P63/mmc Ti(10-11) on Aem2 Bi2TeO5(100) was studied in r²SCAN+rVV10 (remark: this method failed a lab check: work of separation), where its W<sub>sep</sub> equals 5.24 J/m2. the CaAg (010)/SiC (110) [F-43m] interface was studied in r²SCAN+rVV10 with HSE06 band edges (remark: this method failed a lab check: a barrier's change between two metals on one substrate), where its n-type barrier height equals 0.82 eV and its p-type barrier height equals 1.41 eV. Within r²SCAN+rVV10, Ag<sub>3</sub>Sn (001)/BaAg<sub>2</sub> (011) is found to have a W<sub>sep</sub> of 1.30 J/m2, a shortest interatomic distance across the interface of 2.80 Å and a work function of Ag<sub>3</sub>Sn minus that of BaAg<sub>2</sub> of 2.16 eV. Within HSE06 with r²SCAN's spin-orbit shift, Mo0.75W0.25Se2 on ZrSSe is found to have a calculated energy gap of ZrSSe of 1.376 eV and a calculated energy gap of Mo<sub>0.75</sub>W<sub>0.25</sub>Se<sub>2</sub> of 1.776 eV. I41/amd YSi2(001) on I-42d SiO2(001) was studied in r²SCAN+rVV10 with HSE06 band edges (remark: this method failed a lab check: a barrier's change between two metals on one substrate), where its n-type barrier height equals 2.66 eV and its p-type barrier height equals 5.17 eV. V (110)/MgAl<sub>2</sub>O<sub>4</sub> (001) was studied in r²SCAN+rVV10 with HSE06 band edges, where its n-type barrier height equals 2.18 eV. the YGa–SiGe (110) interface was studied in r²SCAN, where its interfacial energy equals -0.14 J/m2. Within HSE06 + SOC, the InGaSb (25% In)–InAsSb (68.75% Sb) heterointerface (substrate: In<sub>0.3125</sub>Al<sub>0.6875</sub>Sb(001)) (remark: a layer has next to no gap) is found to have a valence band offset (In<sub>0.25</sub>Ga<sub>0.75</sub>Sb relative to InAs<sub>0.3125</sub>Sb<sub>0.6875</sub>) of 0.072 eV and a calculated energy gap of In<sub>0.25</sub>Ga<sub>0.75</sub>Sb of 0.197 eV. Within r²SCAN+rVV10, BaF<sub>2</sub> (111)/Ta (110) (remark: an idealized interface; this method failed its lab check) is found to have a clamped-ion inverse interface capacitance of -2.9 m²/F and a clamped-ion EOT penalty of -1.0 Å. CdSnAs<sub>2</sub> (110)/InGaSb<sub>2</sub> (112) [zincblende (110)], fit 2 was studied in r²SCAN+rVV10 with dielectric-dependent hybrid r²SCAN band edges (remark: not checked against measurements), where its valence band offset (CdSnAs<sub>2</sub> relative to InGaSb<sub>2</sub>) equals -0.57 eV and its conduction band offset (CdSnAs<sub>2</sub> relative to InGaSb<sub>2</sub>) equals -0.44 eV. the VB–4H-SiC (0001) interface was studied in r²SCAN, where its interfacial energy equals 3.11 J/m2. Within r²SCAN+rVV10, WSeTe on HfSe2 (remark: unreliable, as it has next to no gap) is found to have an adhesion energy of 15.89 meV/Å², an interlayer distance of 3.688 Å and an interface dipole potential step of -0.253 eV. Ga (010)/AlF<sub>3</sub> (11−20) was studied in r²SCAN+rVV10, where its interfacial distance equals 1.70 Å. AgAuF<sub>4</sub> (112)/PbTi<sub>3</sub>O<sub>7</sub> (001) was studied in r²SCAN+rVV10, where its W<sub>sep</sub> equals 0.85 J/m2, its shortest interatomic distance across the interface equals 2.18 Å and its interfacial dipole energy equals 0.21 eV. Within r²SCAN+rVV10 with HSE06 band edges, cubic GeTe (110)/InP (110) is found to have a valence band offset (GeTe relative to InP) of 1.22 eV and a conduction band offset (GeTe relative to InP) of 0.12 eV. FePt (101)/Si<sub>2</sub>N<sub>2</sub>O (110) was studied in r²SCAN+rVV10 (remark: this method failed a lab check: work of separation), where its W<sub>sep</sub> equals 2.13 J/m2.